| crystal | system | functional | remark | transition level above valence band of amorphous ZrO2 (+1/0) [eV] | transition level above valence band of amorphous ZrO2 (0/-1) [eV] |
|---|---|---|---|---|---|
| interstitial H atom in the vicinity of the a-ZrO2/a-Al2O3 interface | distance to interface 2 = 0.3 Å, in a-Al2O3, CN(O) = 1 at q = +1, CN(Zr) = 2 at q = -1 | TASK | one site in one model; a metastable level in HSE06; the H stays a proton, with its electrons on the stack's own atoms; the same calculation in HSE06 missed its lab check | 4.34 | 1.70 |